With DFT (PBEsol), we obtain for the point defect Ti_Sn in a sheet of HfZrSnS6 (site fraction 1/4) a valence band maximum below the vacuum level of 6.46 eV.

With PBEsol+DMFT, we obtain for TiNi2 (Fmmm) a largest paramagnetic-state d-shell local moment at long times of 0.114 Bohr magnetons, a largest instantaneous d-shell magnetic moment of 1.615 Bohr magnetons and a quasiparticle mass enhancement of 1.314.

With r2SCAN+rVV10, we obtain for the point defect v_Cr^0 in Zn2Cr3GaSe8 (#166) (28-atom supercell, elemental reference states) (remark: not the ground state) a formation enthalpy of 4.54 eV.

Calculations on the point defect Ge_Ti^0 (15-fold site) in Ti3GeN (#63) (cell size N_atoms = 30) with DFT (r2SCAN) yield a density of states within about 0.4 eV of the Fermi energy of 0.542 states/eV per atom.

Calculations on the point defect Ga_Si in Ti2RhSi2 (#127) (site fraction 1/12) with DFT (PBEsol) yield a substitutional energy of 0.95 eV.

With PBEsol+DMFT, we obtain for Ti5Se4 (#87) a largest paramagnetic-state d-shell local moment at long times of 0.233 Bohr magnetons and a largest instantaneous d-shell magnetic moment of 1.650 Bohr magnetons.

Calculations on Sn substituting for V in CoVO4 (C2/m) (1 in 6) with DFT (r2SCAN) yield a cell parameter a of 11.68 Å, a unit-cell parameter b of 3.699 Å, a cell parameter along the c axis of 6.342 Å, a mean dopant-site bond length (CN = 2) of 1.944 Å and a change in cell volume per atom of 3.114 %.

Calculations on the (110) surface of MnNi2Ga3 (P4/mmm) (7.7 Å film) with DFT (r2SCAN) yield a calculated band gap of 0.00 eV.

With DFT (r2SCAN), we obtain for the point defect v_Zr^0 in Zr2AgAl2 (#127) (cell size N_atoms = 40) a density of states within about 0.4 eV of the Fermi energy of 0.511 states/eV per atom.

With HSE12s, we obtain for the (110) surface of HgZnTe2 (#122) (film 8.9 angstroms in thickness) a calculated smallest valence-to-conduction band gap at the same k-point of 1.919 eV.

With DFT (PBEsol), we obtain for Hf6Rh8NiPt (#139) a density of states within about 0.4 eV of the Fermi energy of 0.531 states/eV per atom and a ΔE_mix vs. P4/mmm Hf3Rh4Ni and P4/mmm Hf3Rh4Pt of -15.65 meV atom⁻¹.

With hybrid DFT (HSE06), we obtain for the (100) surface of Au6In2Sn (#12) (film 4.3 angstroms in thickness) a calculated band gap of 0.00 eV.

Calculations on the (110) surface of TaMnCo2 (#225) (film 6.2 angstroms in thickness) with DFT (PBEsol) yield a specific surface energy of 2.53 J/m².

With DFT (r2SCAN), we obtain for CaPtSi (#14) a ΔE_f of -1.05 eV/atom.

With DFT (LDA), we obtain for the (11-20) surface of InAl3Sb4 (#160) (film 4.4 angstroms in thickness) an E_vac − E_CBM of 3.69 eV.

With DFT (r2SCAN), we obtain for the (010) surface of RuCrO4 (Cmmm) (9.6 Å film) (remark: doubtful) a vacuum work function of 6.01 eV.

Calculations on the point defect Cu_Ni (site 2 of 4) in Pt3PdNi4 (#99) (with 6.25% copper) with DFT (PBEsol) yield a cell parameter a of 2.689 Å, a cell parameter along the c axis of 14.17 Å, a mean dopant-site bond length (CN = 12) of 2.641 Å and a change in cell volume per atom of 0.221 %.

Calculations on the (110) surface of K2NiO2 (#139) (film 8.3 angstroms in thickness) with LDA+U yield a specific surface energy of 0.35 J/m².

Calculations on Y6C2PS3 (#12) with hybrid DFT (HSE06) yield a density of states within about 0.4 eV of the Fermi energy of 0.149 states/eV per atom.

Calculations on the (10-10) surface of Mg3Y3Pt2Al (P-62m) (6.4 Å film) with DFT (PBEsol) yield a calculated band gap of 0.00 eV.

With DFT (r2SCAN), we obtain for the (11-20) surface of CoNiCuAl2 (#156) (film 3.9 angstroms in thickness) a vacuum work function of 4.51 eV.

With HSEsol, we obtain for the point defect Cu_Ru in Ru2Al3 (#139) (site fraction 1/10) a density of states within about 0.4 eV of the Fermi energy of 0.177 states/eV per atom.

Calculations on the (010) surface of La3Pt2Ge4 (#12) (film 8.7 angstroms in thickness) with r2SCAN+D3(BJ)-ATM (remark: doubtful: it includes the strain energy of another functional's geometry) yield a specific surface energy of 1.36 J/m².

With DFT (LDA), we obtain for PdAuCu4Al6 (I4/mmm) (remark: doubtful: it includes the strain energy of another functional's geometry) a ΔE_mix vs. P4/mmm PdCu2Al3 and P4/mmm AuCu2Al3 of 1.430 meV atom⁻¹.